Simulation summary

Ag2Rb2SeTe (P-6m2), neutral Ag interstitial (Ag_i), 24 atoms/cell
functional: r2SCAN
greatest distance moved by any host atom: 0.613 Å

AgF6V (R-3), Ag-site Hg (Hg_Ag), substituted fraction x = 1/4
functional: r2SCAN
cell length a: 5.135 Å
volume change per atom: -0.378 %